First-principles data

compound	symmetry	theory	bulk modulus in the Reuss approximation at 300 K computed with a machine-learned force field [GPa]
Ni2Co(PO4)2	P21, No. 4	a learned potential, Reuss's bound at 300 K, on a structure that the potential relaxed and DFT didn't	105.4
Li4Ni3Co(PO4)4	Pm, No. 6	a learned potential, Reuss's bound at 300 K, on a structure that the potential relaxed and DFT didn't	106.4
β-zinc tetraborate	-	a learned potential, Reuss's bound at 300 K, on a structure that the potential relaxed and DFT didn't	234.1
Mg2Ge3O8	C2/m, No. 12	a learned potential, Reuss's bound at 300 K, on a structure that the potential relaxed and DFT didn't	158.3
double perovskite LiLa2SbO6	-	a learned potential, Reuss's bound at 300 K, on a structure that the potential relaxed and DFT didn't	94.4
alpha-LiMgP	-	a learned potential, Reuss's bound at 300 K, on a structure that the potential relaxed and DFT didn't	55.5
ZrNb3C4	R-3m, No. 166	a learned potential, Reuss's bound at 300 K, on a structure that the potential relaxed and DFT didn't	289.2
Cd2SnSiP4	I-4	a learned potential, Reuss's bound at 300 K, on a structure that the potential relaxed and DFT didn't	76.5